{"formula": "wurtzite zinc oxide", "case": "P_O, charge state -1", "xc": "DFT (r2SCAN)", "on-site force constant of P along the softest direction [eV/Å²]": 16.2, "intermediate principal on-site spring constant k_mid of phosphorus [eV/Å²]": 16.6, "P self-force constant along the stiffest principal axis [eV/Å²]": 16.6}
{"formula": "CHNH₂* → CNH₂* + H* step on the Si-terminated RhSi(011) slab (MnP prototype, axes b < a < c)", "xc": "rev-vdW-DF2", "remark": "this method missed its lab check", "activation energy (Ea) relative to the adsorbed reactant state [eV]": 1.45}